Calculated properties

[r2SCAN+rVV10] ordered Mg0.5Zn0.5O (I41/amd, tetragonal): frequency of the lowest Γ-point optical mode = 166 1/cm, maximum phonon frequency ω_max at the Gamma point (no NAC) = 516 1/cm
[r2SCAN] Gd2O2(SeO4) (C2/c): frequency of the lowest Γ-point optical mode = 78 1/cm